Relaxed structures from a DFT study of the etch step (*O)SiF3 + HCl(g) → *OH + SiClF3(g) (HCl breaking the last Si-O back bond; once the site has reacted with 2 HF; the site also has a dative bond to *NH2) on amorphous Si2N2O with 1.7 NH2, 3.4 OH and 3.4 NH per nm²

They can include metastable forms, forms that only their symmetry keeps from distorting, and reference structures, such as a clean host or a free molecule. Many lattices were held, and may come from another functional. Learned potentials proposed many of the starting structures, and made any amorphous part.

A slab (1 Cl, 3 F, 26 H, 38 N, 17 O and 35 Si atoms), relaxed in r2SCAN+rVV10 with the first 43 atoms held:
120
Lattice="10.922 0 0 0.0679 10.7905 0 0 0 27.5" pbc="T T F"
H 0.708 9.594 6
H 10.115 7.177 6.79
N 0.896 10.101 6.853
H 7.609 5.787 6.981
H 4.85 7.588 7.139
H 3.106 3.447 7.18
H 0.412 4.178 7.151
H 6.426 8.573 7.28
H 3.903 5.499 7.486
H 7.761 3.693 7.649
O 9.733 1.228 7.785
H 4.053 0.94 7.923
N 7.094 8.241 7.956
Si 10.594 10.637 7.956
N 2.712 3.195 8.079
Si 4.576 6.609 8.206
Si 7.427 6.565 8.23
Si 10.137 7.73 8.165
N 9.49 9.339 8.226
N 7.232 0.273 8.261
Si 1.631 9.395 8.302
H 3.095 9.39 8.338
N 7.762 3.069 8.437
Si 1.142 3.917 8.402
H 6.286 0.528 8.525
Si 8.35 1.501 8.583
N 0.922 7.84 8.628
Si 3.59 1.934 8.909
Si 7.85 9.495 8.861
N 6.018 6.035 9.082
N 8.939 6.819 9.06
N 0.775 10.541 9.269
N 3.588 7.161 9.469
O 0.424 2.97 9.571
N 1.164 5.246 9.554
Si 1.85 6.815 9.665
O 4.874 2.335 9.835
O 2.588 1.441 10.069
Si 8.107 3.356 10.133
N 8.503 1.684 10.305
N 9.365 4.446 10.44
Si 9.002 6.091 10.548
Si 0.161 4.258 10.594
Si 1.466 0.43 10.617
N 7.649 9.657 10.606
Si 6.157 5.457 10.718
N 6.69 3.825 10.952
Si 3.825 7.175 11.198
Si 7.761 0.535 11.253
Si 5.573 2.553 11.287
O 10.331 6.619 11.291
N 2.094 7.255 11.349
O 2.436 10.021 11.305
N 7.509 6.322 11.357
O 4.799 5.893 11.497
N 0.457 1.049 11.91
N 6.262 1.094 11.965
Si 1.804 8.759 12.115
N 0.137 9.11 12.146
O 4.361 8.347 12.202
O 4.595 3.332 12.273
N 0.414 4.026 12.333
Si 7.947 9.212 12.314
N 8.796 10.725 12.527
Si 10.406 7.635 12.572
Si 10.46 10.634 12.698
Si 0.861 2.434 12.876
Si 7.963 6.424 12.994
N 8.803 7.913 12.967
Si 5.888 0.164 13.447
N 2.459 2.348 13.382
N 6.608 9.315 13.395
Si 3.742 3.446 13.627
Si 10.661 5.07 13.627
N 8.93 5.146 13.662
N 0.339 6.685 13.693
Si 3.949 8.977 13.716
N 4.262 10.697 13.749
N 2.291 8.604 13.778
O 3.378 4.997 13.929
H 4.134 5.595 14.027
O 0.015 2.236 14.285
N 6.831 6.43 14.251
O 10.674 10.586 14.331
Si 3.259 1.197 14.433
O 6.594 0.94 14.713
Si 6.44 8.081 14.698
N 4.422 2.439 14.849
O 6.848 3.639 14.771
Si 1.299 7.615 14.824
Si 7.678 5.02 14.918
N 4.784 8.221 14.979
H 10.713 9.209 15.237
Si 0.34 0.959 15.262
N 0.214 4.6 15.322
Si 6.045 2.342 15.375
N 2.016 0.715 15.512
H 0.705 3.724 15.457
H 0.839 5.359 15.73
O 0.258 8.507 15.72
H 10.265 4.58 15.893
H 4.35 7.955 15.863
O 7.425 8.382 15.967
N 1.905 6.691 16.128
H 2.228 0.034 16.235
H 7.475 9.295 16.263
N 8.414 5.117 16.457
O 10.529 1.097 16.692
H 9.57 1.175 16.709
F 2.663 4.375 16.658
H 8.559 6.06 16.807
Cl 5.157 5.271 16.925
H 1.477 7.261 16.867
N 6.398 2.207 17.036
H 7.995 4.551 17.186
Si 3.111 5.888 17.162
H 6.316 1.285 17.444
F 3.758 7.397 17.535
H 5.953 2.883 17.645
F 2.492 5.703 18.627

A slab (1 Cl, 3 F, 26 H, 38 N, 17 O and 35 Si atoms), relaxed in r2SCAN+rVV10 with the first 43 atoms held:
120
Lattice="10.922 0 0 0.0679 10.7905 0 0 0 27.5" pbc="T T F"
H 0.708 9.594 6
H 10.115 7.177 6.79
N 0.896 10.101 6.853
H 7.609 5.787 6.981
H 4.85 7.588 7.139
H 3.106 3.447 7.18
H 0.412 4.178 7.151
H 6.426 8.573 7.28
H 3.903 5.499 7.486
H 7.761 3.693 7.649
O 9.733 1.228 7.785
H 4.053 0.94 7.923
N 7.094 8.241 7.956
Si 10.594 10.637 7.956
N 2.712 3.195 8.079
Si 4.576 6.609 8.206
Si 7.427 6.565 8.23
Si 10.137 7.73 8.165
N 9.49 9.339 8.226
N 7.232 0.273 8.261
Si 1.631 9.395 8.302
H 3.095 9.39 8.338
N 7.762 3.069 8.437
Si 1.142 3.917 8.402
H 6.286 0.528 8.525
Si 8.35 1.501 8.583
N 0.922 7.84 8.628
Si 3.59 1.934 8.909
Si 7.85 9.495 8.861
N 6.018 6.035 9.082
N 8.939 6.819 9.06
N 0.775 10.541 9.269
N 3.588 7.161 9.469
O 0.424 2.97 9.571
N 1.164 5.246 9.554
Si 1.85 6.815 9.665
O 4.874 2.335 9.835
O 2.588 1.441 10.069
Si 8.107 3.356 10.133
N 8.503 1.684 10.305
N 9.365 4.446 10.44
Si 9.002 6.091 10.548
Si 0.161 4.258 10.594
Si 1.465 0.43 10.615
N 7.657 9.668 10.609
Si 6.155 5.458 10.716
N 6.689 3.83 10.952
Si 3.833 7.158 11.189
Si 7.768 0.547 11.264
Si 5.554 2.579 11.302
N 7.505 6.335 11.343
O 10.336 6.598 11.303
N 2.097 7.237 11.347
O 2.446 10.012 11.274
O 4.79 5.872 11.486
N 0.456 1.028 11.918
N 6.273 1.123 11.978
O 4.403 8.344 12.145
Si 1.813 8.755 12.08
N 0.146 9.093 12.13
O 4.581 3.395 12.284
Si 7.962 9.216 12.309
N 0.402 3.999 12.351
N 8.81 10.726 12.535
Si 10.417 7.626 12.576
Si 10.474 10.609 12.716
Si 0.883 2.403 12.887
Si 7.95 6.441 12.979
N 8.815 7.913 12.961
N 2.493 2.272 13.329
Si 5.914 0.168 13.441
N 6.626 9.32 13.387
N 8.894 5.149 13.641
Si 10.617 5.06 13.615
Si 3.728 3.421 13.651
N 0.337 6.667 13.71
N 2.336 8.588 13.718
Si 3.994 8.963 13.656
N 4.298 10.668 13.698
O 3.307 4.853 14.242
N 6.817 6.455 14.229
O 0.072 2.181 14.32
Si 3.29 1.142 14.389
O 10.712 10.501 14.351
O 6.628 0.904 14.728
Si 6.451 8.098 14.681
N 4.461 2.368 14.808
O 6.868 3.617 14.751
Si 1.433 7.538 14.758
Si 7.622 5.035 14.889
N 4.799 8.273 14.986
Si 0.401 0.876 15.267
Si 6.073 2.317 15.358
N 10.947 4.586 15.353
H 10.897 9.05 15.445
N 2.075 0.621 15.478
H 0.318 3.621 15.496
H 4.297 7.578 15.526
H 0.75 5.202 15.751
N 2.312 6.55 15.844
O 0.553 8.385 15.85
H 10.057 4.752 15.891
O 7.447 8.388 15.95
Si 3.301 5.13 15.969
F 4.929 5.142 16.005
H 2.367 10.672 16.137
F 2.475 3.763 16.277
H 7.466 9.298 16.262
N 8.302 5.215 16.449
O 10.61 1.013 16.71
H 9.649 1.058 16.739
H 8.371 6.18 16.765
H 2.154 6.928 16.775
N 6.42 2.247 17.021
H 7.893 4.66 17.194
H 6.179 1.394 17.508
H 6.161 3.035 17.607
F 3.381 5.398 17.671
H 4.758 5.162 18.487
Cl 5.869 4.935 19.168

A slab (1 Cl, 3 F, 26 H, 38 N, 17 O and 35 Si atoms), relaxed in r2SCAN+rVV10 with the first 43 atoms held:
120
Lattice="10.922 0 0 0.0679 10.7905 0 0 0 27.5" pbc="T T F"
H 0.708 9.594 6
H 10.115 7.177 6.79
N 0.896 10.101 6.853
H 7.609 5.787 6.981
H 4.85 7.588 7.139
H 3.106 3.447 7.18
H 0.412 4.178 7.151
H 6.426 8.573 7.28
H 3.903 5.499 7.486
H 7.761 3.693 7.649
O 9.733 1.228 7.785
H 4.053 0.94 7.923
N 7.094 8.241 7.956
Si 10.594 10.637 7.956
N 2.712 3.195 8.079
Si 4.576 6.609 8.206
Si 7.427 6.565 8.23
Si 10.137 7.73 8.165
N 9.49 9.339 8.226
N 7.232 0.273 8.261
Si 1.631 9.395 8.302
H 3.095 9.39 8.338
N 7.762 3.069 8.437
Si 1.142 3.917 8.402
H 6.286 0.528 8.525
Si 8.35 1.501 8.583
N 0.922 7.84 8.628
Si 3.59 1.934 8.909
Si 7.85 9.495 8.861
N 6.018 6.035 9.082
N 8.939 6.819 9.06
N 0.775 10.541 9.269
N 3.588 7.161 9.469
O 0.424 2.97 9.571
N 1.164 5.246 9.554
Si 1.85 6.815 9.665
O 4.874 2.335 9.835
O 2.588 1.441 10.069
Si 8.107 3.356 10.133
N 8.503 1.684 10.305
N 9.365 4.446 10.44
Si 9.002 6.091 10.548
Si 0.161 4.258 10.594
Si 1.472 0.424 10.614
N 7.657 9.672 10.606
Si 6.159 5.459 10.716
N 6.688 3.83 10.949
Si 3.835 7.155 11.187
Si 7.774 0.549 11.266
Si 5.56 2.577 11.301
N 7.504 6.335 11.345
O 10.34 6.618 11.271
O 2.454 9.999 11.268
N 2.102 7.228 11.351
O 4.789 5.867 11.487
N 0.491 1.022 11.932
N 6.276 1.121 11.978
Si 1.809 8.746 12.072
N 0.146 9.094 12.108
O 4.398 8.336 12.156
O 4.597 3.385 12.307
N 0.403 4.004 12.346
Si 7.962 9.216 12.299
Si 10.401 7.629 12.549
N 8.818 10.725 12.533
Si 10.483 10.605 12.716
Si 0.881 2.418 12.897
Si 7.948 6.436 12.986
N 8.806 7.916 12.954
Si 5.912 0.163 13.437
N 2.487 2.361 13.403
N 6.619 9.312 13.37
N 8.901 5.159 13.633
Si 3.792 3.436 13.699
Si 10.626 5.037 13.667
N 0.309 6.687 13.688
N 2.33 8.584 13.728
Si 3.989 8.976 13.651
N 4.281 10.687 13.671
N 6.814 6.439 14.241
O 0.044 2.111 14.295
O 3.552 4.912 14.337
O 10.726 10.438 14.349
Si 3.293 1.16 14.391
O 6.916 3.551 14.628
O 6.625 0.881 14.732
Si 1.374 7.553 14.719
Si 6.463 8.094 14.674
N 4.468 2.358 14.851
Si 7.638 4.986 14.871
N 4.808 8.283 14.962
Si 0.387 0.832 15.253
Si 6.105 2.315 15.345
N 0.161 4.563 15.28
H 0.364 3.584 15.42
N 2.078 0.632 15.474
H 10.91 9.049 15.553
H 1.326 5.547 15.668
N 2.093 6.339 15.794
H 4.366 7.93 15.798
H 10.295 4.794 15.9
O 0.596 8.377 15.899
O 7.439 8.419 15.948
Si 3.658 5.329 15.965
H 7.577 9.355 16.126
H 2.379 10.68 16.126
F 5.154 4.677 16.172
N 8.219 5.116 16.462
O 10.535 0.877 16.671
H 1.922 6.718 16.727
F 2.882 4.23 16.88
H 8.208 6.039 16.879
N 6.434 2.288 17.015
F 4.148 6.531 16.984
H 7.881 4.413 17.111
H 0.137 1.167 17.43
H 6.682 1.412 17.448
H 5.859 2.85 17.625
H 2.402 2.79 17.898
Cl 1.94 1.966 18.783

A slab (26 H, 38 N, 17 O and 34 Si atoms), relaxed in r2SCAN+rVV10 with the first 43 atoms held:
115
Lattice="10.922 0 0 0.0679 10.7905 0 0 0 27.5" pbc="T T F"
H 0.708 9.594 6
H 10.115 7.177 6.79
N 0.896 10.101 6.853
H 7.609 5.787 6.981
H 4.85 7.588 7.139
H 3.106 3.447 7.18
H 0.412 4.178 7.151
H 6.426 8.573 7.28
H 3.903 5.499 7.486
H 7.761 3.693 7.649
O 9.733 1.228 7.785
H 4.053 0.94 7.923
N 7.094 8.241 7.956
Si 10.594 10.637 7.956
N 2.712 3.195 8.079
Si 4.576 6.609 8.206
Si 7.427 6.565 8.23
Si 10.137 7.73 8.165
N 9.49 9.339 8.226
N 7.232 0.273 8.261
Si 1.631 9.395 8.302
H 3.095 9.39 8.338
N 7.762 3.069 8.437
Si 1.142 3.917 8.402
H 6.286 0.528 8.525
Si 8.35 1.501 8.583
N 0.922 7.84 8.628
Si 3.59 1.934 8.909
Si 7.85 9.495 8.861
N 6.018 6.035 9.082
N 8.939 6.819 9.06
N 0.775 10.541 9.269
N 3.588 7.161 9.469
O 0.424 2.97 9.571
N 1.164 5.246 9.554
Si 1.85 6.815 9.665
O 4.874 2.335 9.835
O 2.588 1.441 10.069
Si 8.107 3.356 10.133
N 8.503 1.684 10.305
N 9.365 4.446 10.44
Si 9.002 6.091 10.548
Si 0.161 4.258 10.594
Si 1.465 0.431 10.614
N 7.665 9.665 10.612
Si 6.158 5.457 10.715
N 6.691 3.826 10.952
Si 3.83 7.157 11.195
Si 7.781 0.54 11.26
Si 5.577 2.555 11.28
O 10.327 6.612 11.302
N 2.096 7.237 11.35
O 2.442 10.012 11.278
N 7.505 6.327 11.357
O 4.795 5.874 11.479
N 0.463 1.027 11.917
N 6.281 1.105 11.96
Si 1.798 8.753 12.076
N 0.131 9.09 12.112
O 4.386 8.357 12.156
O 4.594 3.288 12.283
Si 7.959 9.226 12.315
N 0.377 4.013 12.352
N 8.814 10.734 12.542
Si 10.398 7.627 12.58
Si 10.479 10.605 12.71
Si 0.845 2.425 12.884
Si 7.939 6.439 13
N 8.796 7.921 12.972
Si 5.899 0.203 13.435
N 2.449 2.325 13.38
N 6.62 9.367 13.398
Si 3.719 3.452 13.615
Si 10.633 5.041 13.712
N 8.879 5.169 13.7
N 0.306 6.696 13.734
N 2.307 8.621 13.728
Si 3.966 8.992 13.66
O 3.487 5.013 13.812
N 4.284 10.708 13.751
O 10.915 2.137 14.276
N 6.807 6.5 14.265
O 10.714 10.456 14.35
Si 3.25 1.194 14.427
H 3.173 5.481 14.632
O 6.582 0.999 14.71
Si 6.434 8.146 14.678
Si 1.394 7.567 14.762
N 4.377 2.468 14.891
O 6.786 3.724 14.871
Si 7.632 5.107 14.962
N 4.759 8.243 14.976
Si 0.35 0.874 15.245
H 4.338 7.357 15.242
N 0.209 4.557 15.299
Si 6.013 2.382 15.382
N 2.029 0.657 15.508
H 10.911 9.063 15.533
H 0.053 3.594 15.553
N 2.363 6.464 15.693
H 1.781 5.643 15.902
O 0.589 8.405 15.919
H 10.609 5.137 15.956
O 7.392 8.524 15.961
H 7.619 9.458 16.016
H 2.305 10.651 16.103
N 8.082 5.368 16.567
H 2.693 6.86 16.566
O 10.528 1.007 16.681
H 9.569 1.096 16.662
H 8.278 6.295 16.914
N 6.37 2.234 17.053
H 8.128 4.641 17.261
H 6.111 1.363 17.498
H 6.087 3 17.65

A slab (26 H, 38 N, 17 O and 34 Si atoms), relaxed in r2SCAN+rVV10 with the first 43 atoms held:
115
Lattice="10.922 0 0 0.0679 10.7905 0 0 0 27.5" pbc="T T F"
H 0.708 9.594 6
H 10.115 7.177 6.79
N 0.896 10.101 6.853
H 7.609 5.787 6.981
H 4.85 7.588 7.139
H 3.106 3.447 7.18
H 0.412 4.178 7.151
H 6.426 8.573 7.28
H 3.903 5.499 7.486
H 7.761 3.693 7.649
O 9.733 1.228 7.785
H 4.053 0.94 7.923
N 7.094 8.241 7.956
Si 10.594 10.637 7.956
N 2.712 3.195 8.079
Si 4.576 6.609 8.206
Si 7.427 6.565 8.23
Si 10.137 7.73 8.165
N 9.49 9.339 8.226
N 7.232 0.273 8.261
Si 1.631 9.395 8.302
H 3.095 9.39 8.338
N 7.762 3.069 8.437
Si 1.142 3.917 8.402
H 6.286 0.528 8.525
Si 8.35 1.501 8.583
N 0.922 7.84 8.628
Si 3.59 1.934 8.909
Si 7.85 9.495 8.861
N 6.018 6.035 9.082
N 8.939 6.819 9.06
N 0.775 10.541 9.269
N 3.588 7.161 9.469
O 0.424 2.97 9.571
N 1.164 5.246 9.554
Si 1.85 6.815 9.665
O 4.874 2.335 9.835
O 2.588 1.441 10.069
Si 8.107 3.356 10.133
N 8.503 1.684 10.305
N 9.365 4.446 10.44
Si 9.002 6.091 10.548
Si 0.161 4.258 10.594
Si 1.465 0.431 10.614
N 7.664 9.665 10.612
Si 6.158 5.457 10.715
N 6.691 3.826 10.951
Si 3.83 7.159 11.196
Si 7.781 0.54 11.261
Si 5.577 2.555 11.28
O 10.327 6.611 11.303
N 2.095 7.237 11.349
O 2.442 10.011 11.276
N 7.505 6.326 11.357
O 4.795 5.875 11.479
N 0.461 1.028 11.915
N 6.28 1.105 11.961
Si 1.796 8.753 12.075
N 0.13 9.09 12.108
O 4.386 8.358 12.155
O 4.589 3.291 12.277
Si 7.959 9.226 12.316
N 0.377 4.014 12.352
N 8.813 10.734 12.543
Si 10.398 7.627 12.58
Si 10.479 10.604 12.709
Si 0.843 2.425 12.882
Si 7.938 6.44 12.999
N 8.795 7.921 12.972
Si 5.899 0.204 13.437
N 2.447 2.326 13.377
N 6.62 9.367 13.399
Si 3.717 3.455 13.61
Si 10.634 5.044 13.714
N 8.88 5.171 13.701
N 0.306 6.698 13.734
N 2.306 8.622 13.726
Si 3.964 8.994 13.659
N 4.284 10.71 13.749
O 3.48 5.015 13.806
O 10.913 2.135 14.275
N 6.806 6.5 14.264
O 10.717 10.453 14.348
Si 3.249 1.195 14.425
H 3.173 5.483 14.627
O 6.583 1.002 14.711
Si 6.431 8.145 14.678
Si 1.395 7.567 14.764
N 4.378 2.47 14.884
O 6.788 3.725 14.874
Si 7.635 5.108 14.961
N 4.756 8.243 14.974
Si 0.35 0.872 15.244
H 4.331 7.36 15.244
N 0.209 4.558 15.3
Si 6.01 2.383 15.381
N 2.03 0.659 15.507
H 0.073 3.589 15.541
H 10.909 9.057 15.547
N 2.363 6.46 15.69
H 1.775 5.638 15.887
O 0.594 8.403 15.926
H 10.587 5.114 15.96
O 7.384 8.52 15.965
H 7.615 9.452 16.023
H 2.308 10.652 16.1
N 8.111 5.363 16.562
H 2.679 6.85 16.572
O 10.528 1.004 16.68
H 9.57 1.102 16.664
H 8.233 6.299 16.923
N 6.353 2.234 17.055
H 8.046 4.652 17.272
H 6.11 1.353 17.489
H 6.034 2.984 17.655

A slab (1 Cl, 3 F, 26 H, 38 N, 17 O and 35 Si atoms), relaxed in r2SCAN+rVV10 with the first 43 atoms held:
120
Lattice="10.922 0 0 0.0679 10.7905 0 0 0 27.5" pbc="T T F"
H 0.708 9.594 6
H 10.115 7.177 6.79
N 0.896 10.101 6.853
H 7.609 5.787 6.981
H 4.85 7.588 7.139
H 3.106 3.447 7.18
H 0.412 4.178 7.151
H 6.426 8.573 7.28
H 3.903 5.499 7.486
H 7.761 3.693 7.649
O 9.733 1.228 7.785
H 4.053 0.94 7.923
N 7.094 8.241 7.956
Si 10.594 10.637 7.956
N 2.712 3.195 8.079
Si 4.576 6.609 8.206
Si 7.427 6.565 8.23
Si 10.137 7.73 8.165
N 9.49 9.339 8.226
N 7.232 0.273 8.261
Si 1.631 9.395 8.302
H 3.095 9.39 8.338
N 7.762 3.069 8.437
Si 1.142 3.917 8.402
H 6.286 0.528 8.525
Si 8.35 1.501 8.583
N 0.922 7.84 8.628
Si 3.59 1.934 8.909
Si 7.85 9.495 8.861
N 6.018 6.035 9.082
N 8.939 6.819 9.06
N 0.775 10.541 9.269
N 3.588 7.161 9.469
O 0.424 2.97 9.571
N 1.164 5.246 9.554
Si 1.85 6.815 9.665
O 4.874 2.335 9.835
O 2.588 1.441 10.069
Si 8.107 3.356 10.133
N 8.503 1.684 10.305
N 9.365 4.446 10.44
Si 9.002 6.091 10.548
Si 0.161 4.258 10.594
Si 1.471 0.425 10.615
N 7.658 9.676 10.608
Si 6.157 5.459 10.714
N 6.688 3.83 10.95
Si 3.835 7.155 11.188
Si 7.783 0.549 11.27
Si 5.56 2.58 11.298
N 7.501 6.335 11.342
O 10.341 6.609 11.274
O 2.452 10 11.273
N 2.104 7.225 11.351
O 4.788 5.865 11.485
N 0.485 1.027 11.924
N 6.285 1.13 11.986
Si 1.804 8.742 12.071
N 0.141 9.085 12.082
O 4.403 8.334 12.159
O 4.598 3.385 12.308
Si 7.969 9.218 12.299
N 0.392 4.002 12.352
Si 10.399 7.626 12.549
N 8.826 10.726 12.537
Si 10.495 10.597 12.707
Si 0.858 2.415 12.908
N 8.802 7.911 12.948
Si 7.939 6.431 12.984
Si 5.908 0.159 13.425
N 2.475 2.36 13.392
N 6.627 9.325 13.372
N 8.89 5.159 13.634
Si 3.761 3.448 13.681
Si 10.617 5.037 13.675
N 0.304 6.689 13.693
N 2.329 8.578 13.726
Si 3.983 8.977 13.653
N 4.282 10.692 13.659
N 6.808 6.453 14.246
O 0.033 2.103 14.311
O 3.545 4.917 14.328
O 10.784 10.414 14.314
Si 3.274 1.154 14.374
O 6.617 0.893 14.74
Si 1.368 7.555 14.729
Si 6.468 8.113 14.678
N 4.465 2.367 14.826
O 7.029 3.563 14.796
Si 7.684 5.067 14.939
N 4.816 8.319 14.973
Si 0.374 0.815 15.272
Si 6.088 2.341 15.261
N 0.149 4.569 15.285
N 2.081 0.627 15.464
H 0.301 3.592 15.483
H 10.903 9.044 15.609
H 1.334 5.541 15.668
N 2.09 6.337 15.798
H 4.372 7.894 15.775
H 10.341 4.9 15.926
O 0.602 8.369 15.918
O 7.457 8.43 15.942
Si 3.641 5.311 15.97
H 7.675 9.353 16.105
H 2.38 10.699 16.141
F 5.15 4.648 16.154
N 8.229 5.376 16.491
O 10.567 0.714 16.677
H 1.914 6.707 16.735
F 2.892 4.218 16.874
H 8.185 6.32 16.851
F 4.179 6.529 16.941
N 6.226 2.267 17.067
H 10.051 1.415 17.156
H 8.392 4.657 17.194
H 7.248 2.385 17.439
H 5.86 1.4 17.458
H 5.685 3.042 17.457
Cl 8.945 2.714 18.138

A slab (1 Cl, 3 F, 26 H, 38 N, 17 O and 35 Si atoms), relaxed in r2SCAN+rVV10 with the first 43 atoms held:
120
Lattice="10.922 0 0 0.0679 10.7905 0 0 0 27.5" pbc="T T F"
H 0.708 9.594 6
H 10.115 7.177 6.79
N 0.896 10.101 6.853
H 7.609 5.787 6.981
H 4.85 7.588 7.139
H 3.106 3.447 7.18
H 0.412 4.178 7.151
H 6.426 8.573 7.28
H 3.903 5.499 7.486
H 7.761 3.693 7.649
O 9.733 1.228 7.785
H 4.053 0.94 7.923
N 7.094 8.241 7.956
Si 10.594 10.637 7.956
N 2.712 3.195 8.079
Si 4.576 6.609 8.206
Si 7.427 6.565 8.23
Si 10.137 7.73 8.165
N 9.49 9.339 8.226
N 7.232 0.273 8.261
Si 1.631 9.395 8.302
H 3.095 9.39 8.338
N 7.762 3.069 8.437
Si 1.142 3.917 8.402
H 6.286 0.528 8.525
Si 8.35 1.501 8.583
N 0.922 7.84 8.628
Si 3.59 1.934 8.909
Si 7.85 9.495 8.861
N 6.018 6.035 9.082
N 8.939 6.819 9.06
N 0.775 10.541 9.269
N 3.588 7.161 9.469
O 0.424 2.97 9.571
N 1.164 5.246 9.554
Si 1.85 6.815 9.665
O 4.874 2.335 9.835
O 2.588 1.441 10.069
Si 8.107 3.356 10.133
N 8.503 1.684 10.305
N 9.365 4.446 10.44
Si 9.002 6.091 10.548
Si 0.161 4.258 10.594
Si 1.47 0.428 10.61
N 7.657 9.669 10.609
Si 6.158 5.458 10.719
N 6.685 3.828 10.956
Si 3.83 7.163 11.193
Si 7.768 0.55 11.267
Si 5.549 2.576 11.308
O 10.333 6.607 11.283
N 2.099 7.231 11.35
O 2.453 10.003 11.262
N 7.517 6.32 11.357
O 4.793 5.879 11.491
N 0.482 1.03 11.91
N 6.261 1.113 11.97
Si 1.793 8.755 12.059
N 0.129 9.095 12.057
O 4.378 8.346 12.173
O 4.593 3.374 12.333
N 0.391 4.011 12.342
Si 7.96 9.225 12.307
Si 10.405 7.637 12.544
N 8.814 10.731 12.537
Si 10.486 10.607 12.697
Si 0.847 2.414 12.901
Si 7.973 6.446 12.988
N 8.81 7.925 12.968
Si 5.888 0.17 13.437
N 2.453 2.376 13.429
N 6.606 9.314 13.37
Si 3.763 3.449 13.717
Si 10.668 5.036 13.693
N 8.92 5.187 13.747
N 0.312 6.697 13.684
N 2.289 8.618 13.723
Si 3.943 9 13.658
N 4.255 10.707 13.701
N 6.762 6.425 14.166
O 10.886 2.092 14.259
O 3.496 4.935 14.322
O 10.786 10.405 14.301
Si 3.252 1.18 14.439
Si 6.413 8.081 14.637
O 6.607 0.898 14.711
O 6.954 3.513 14.711
Si 1.341 7.595 14.729
Si 7.547 4.995 14.814
N 4.437 2.383 14.89
N 4.764 8.251 14.941
H 1.031 3.759 15.21
N 0.344 4.504 15.229
Si 0.316 0.838 15.256
Si 6.062 2.284 15.398
N 2.019 0.692 15.515
H 10.855 9.073 15.569
H 1.324 5.631 15.722
N 2.096 6.42 15.815
H 4.358 8.05 15.844
H 10.587 4.2 15.939
Si 3.654 5.413 15.948
O 7.387 8.306 15.94
O 0.522 8.379 15.902
F 5.223 4.883 16.019
H 7.509 9.213 16.242
H 2.254 0.11 16.312
N 7.872 5.381 16.548
O 10.411 0.748 16.618
H 8.207 6.345 16.647
H 1.958 6.815 16.747
F 2.988 4.273 16.852
H 8.54 4.685 17.043
H 6.975 5.327 17.041
F 4.139 6.58 17.024
H 10.172 1.571 17.109
N 6.246 2.207 17.07
H 7.163 2.212 17.503
H 5.548 2.632 17.661
Cl 9.609 3.377 17.838
